First-principles data

| Crystal | Symmetry | System | Theory | Remark | Result |
|---|---|---|---|---|---|
| ZrTiCu | P4/nmm | - | HISS | - | computed energy gap 0.00 eV |
| Hf<sub>2</sub>TiTe<sub>6</sub> | No. 164 | - | HISS | - | DOS near E<sub>F</sub> (about ±0.4 eV) 0.146 states/eV per atom |
| Ta<sub>2</sub>NbRu<sub>2</sub>Cu (110) surface | No. 99 | 8.5 Å film | PET-OMat-S (machine-learned potential) | - | E<sub>surf</sub> 2.01 J/m^2 |
| Ti6RuFe | I4/mmm | (100) surface, 8.5 Å film | DFT (r2SCAN) | - | DOS near E<sub>F</sub> (about ±0.2 eV) 0.906 states/eV per atom |
| Fe<sub>6</sub>PtPdNi<sub>4</sub> | No. 99 | Ag<sub>Ni</sub> (site 1 of 4), 25% Ag | hybrid DFT (HSE06) | - | DOS near E<sub>F</sub> (about ±0.4 eV) 0.435 states/eV per atom; spin polarization ratio near the Fermi energy -49.48 %; total magnetic moment per cell 22.67 μ_B; largest on-site spin moment 3.445 μ_B |
| HfCoPt<sub>2</sub> (100) surface | No. 139 | 5.8 Å film | DFT (PBEsol) | - | E<sub>surf</sub> 2.66 J/m^2 |
| HfZrSbAs | P63mc | - | DFT (r2SCAN) | - | cell parameter a 3.921 Å; unit cell dimension c 13.24 Å |
| Y2Sc3In2N7 | R3m | O substituting for N (site 3 of 7), 1 in 21 | optB88-vdW | doubtful: it includes the strain energy of another functional's geometry | ΔE<sub>sub</sub> -2.66 eV |